Simulation summary

[PBEsol on HSE06 geometries] AlN, substitutional hafnium on the aluminum site complexed with substitutional zirconium on the aluminum site (HfAl–ZrAl), charge -1, spin 1/2, about Cs symmetry, nucleus: Al with 4 N at 1.88 to 1.90 Å, 5.41 Å from the atom with the most spin, mean of 2 alike: aluminum-27 nuclear quadrupole coupling eQV_zz/h = 1.70 MHz, Voronoi spin population of the atom = 0.002 electrons